Task: estimate the r2SCAN result for Y5LaP6 [C2/m].
Answer: reflectance at a wavelength of 450 nm 34 %, reflectance at a wavelength of 550 nm 34 %, reflectance at a wavelength of 633 nm 36 % and reflectance at a wavelength of 650 nm 36 %